| Formula | Symmetry | Case | Method | Mean N–Zn distance over 3 neighbors of the defect N atom in a 64-site cell with one k-point [Å] |
|---|---|---|---|---|
| zinc-blende ZnSe | F-43m | In on Zn's site next to N on Se's site, charge 0, C3v symmetry | RPBE at r2SCAN's lattice | 2.003 |